Simulation summary

monoclinic hafnium oxide, S–S complex (S_O–S_O), in its lowest form at each charge by r²SCAN (remark: one charge would lose its carrier to a band; not checked against measurements) => charge-state transition level (0/-1) referenced to the VBM 4.65 eV, pressure coefficient of the (0/-1) charge transition level with respect to the valence band edge 28 meV/GPa, rate of change with pressure of EC − ET for the (0/-1) level -22 meV/GPa
a 4-atom Sn cluster on 4H-SiC(0001), with one H on each top Si atom, lowest flat-lying form by r²SCAN+rVV10 => shortest Sn-Sn internuclear distance in the cluster 2.83 Å, nearest-neighbour distance to surface H 2.85 Å, Q_Bader of the cluster 0.06 e, μ_spin(cluster), Hirshfeld 0.0 μ_B, E_adh (vs. isolated cluster at its as-adsorbed geometry, positive if bound) 0.53 eV
pristine (0001) facet of alpha-Al2O3, band of the symmetric Mo-F stretch of F bonded to Mo (mixed with the Al-O stretch of O bonded to three Al and Mo; one mode per cell) at the reacting site after the step MoF6 → MoF5* + F*, 1.4 nm² cell by r²SCAN+rVV10 (remark: not checked against measurements; the product may have lower forms; less sure, as it couples to atoms that were held) => per-cell infrared absorption intensity for light polarized normal to the surface 4.9 km/mol
Al(100) surface carrying 0.8 adsorbed bromine atoms per nm², with no termination before adsorption, reaction HBr(g) → Br(surface) + 1/2 H2(g), 1.27 nm² cell by rev-vdW-DF2//r²SCAN+rVV10 (remark: r2SCAN+rVV10 missed its lab check) => mean differential reaction energy over the range from zero to this coverage -1.31 eV
a-In–Ga–Zn–O with cation ratio In:Ga:Zn = 1:4:1, H atom (of a hydroxyl; nearest O at 0.968 and 2.43 Å; its O has Ga at 1.94 Å (which has 5 O), In at 2.36 Å (6 O)) at interstitial H (charge -1; as a hydroxyl; nearest metals Ga at 2.4 Å, Ga at 2.7 Å, In at 2.8 Å, In at 3.0 Å and Ga at 3.1 Å) by HSE06 on r²SCAN geometries (remark: such values missed their lab check, which had only other elements; a learned potential made the glass; metals trap two of the electrons, and in HSE06 such forms are almost never as stable as charge +1) => ²H quadrupole coupling constant C_Q 0.296 MHz, electric field gradient asymmetry parameter 0.07
bare Si(100), with buckled dimers (p(2×2)), one impact of a neutral 50 eV Xe atom, incident along the normal, on a line that passes 1.79 Å from Si at the top and 0.84 Å from Si 1.4 Å below the top, slab at 0 K, depths below the host's highest atom, negative above it by r²SCAN molecular dynamics (remark: one trajectory, not a mean) => kinetic energy of the substrate at t = 48.9 fs 7.28 eV, kinetic energy of the substrate at t = 175 fs 10.50 eV, kinetic energy of the substrate at t = 457 fs 11.66 eV, kinetic energy of the substrate at t = 751 fs 5.97 eV, kinetic energy of the substrate at t = 1045 fs 4.46 eV
the aqueous oxidation of the Si-Si bond of SiH3-SiH3 (a cluster model of silicon) by H2O2, 6 further explicit waters, etchant at 1 mol/L, multistep oxidation by r²SCAN-D4/SMD//B3LYP-D4 (remark: this method missed its lab check; the change with temperature is unreliable) => log10 of the Eyring rate constant per bond (s⁻¹) at 80 °C and 1 M etchant -1.4
adsorbate-free InSb(110), neutral C atom on Sb's site, 1.80 nm² cell by r²SCAN+rVV10 => Bader charge of the C atom in the top atomic layer -1.12 e, QTAIM charge of the C atom in the second atomic layer -1.33 e, C Bader charge, third atomic layer -1.31 e, Bader charge of C in layer 4 -1.32 e, net atomic charge of C from Bader analysis, sixth layer -1.31 e